Calculated properties

Cd₅Hg₃S₈ (P3m1), +1.6% biaxial strain parallel to (112̄0), zero out-of-plane strain
functional: r²SCAN
hole mass (harmonic mean over directions): 0.307 m_e
energy relative to the unstrained cell: 4.709 meV/atom
mean in-plane stress, positive in tension: 1.978 GPa

Zn₂Pb₂SSe₂Te (Amm2)
functional: LDA
remark: doubtful
hole mass (harmonic mean over directions): 0.466 m_e

LiLuO2 (I41/amd), +0.75% biaxial strain in the (110) plane
functional: GGA-PBEsol
hole mass (harmonic mean over directions): 1.025 m_e
energy relative to the unstrained cell: 0.669 meV/atom
mean in-plane stress, positive in tension: 1.555 GPa

Na₂PtC₆N₆ (P3̄1m)
functional: AM05
remark: doubtful
hole mass (harmonic mean over directions): 3.594 m_e